First-principles data

Rh2SnPb3 (Pn-3m) by LDA (VWN) (remark: doubtful) → electronic DOS in a window of about ±0.4 eV centered on the Fermi energy 0.532 states/eV per atom
Ga3AlN2SbP (Cm) by optB88-vdW → electronic DOS in a window of about ±0.4 eV centered on the Fermi energy 0.228 states/eV per atom
orthorhombic Ti4CoCuAl4 (Amm2, No. 38) by AM05 → electronic DOS in a window of about ±0.4 eV centered on the Fermi energy 0.820 states/eV per atom
Mo5Si (Cmmm) by DFT-LDA → electronic DOS in a window of about ±0.4 eV centered on the Fermi energy 0.802 states/eV per atom
tetragonal CoAlRuCu (I4/mmm, No. 139) by v2-sregTM → electronic DOS in a window of about ±0.4 eV centered on the Fermi energy 0.796 states/eV per atom, spin polarization around the Fermi energy -34.01 %, largest atomic spin magnetic moment 1.564 Bohr magnetons
A15 Mo3Ge (Pm-3n, No. 223) by r2SCAN+SOC → electronic DOS in a window of about ±0.4 eV centered on the Fermi energy 0.473 states/eV per atom
rhombohedral Ti3NbRu (R3m, No. 160) by r2SCAN meta-GGA → electronic DOS in a window of about ±0.4 eV centered on the Fermi energy 1.014 states/eV per atom, maximum zone-centre vibrational frequency of the computational cell 251.4 cm⁻¹, enthalpy of mixing ΔH_mix from the R-3m end members Ti4Ru and Nb4Ru 3.017 meV per atom
trigonal Mo3SnS7Te (P3m1, No. 156) by DFT-LDA → electronic DOS in a window of about ±0.4 eV centered on the Fermi energy 0.108 states/eV per atom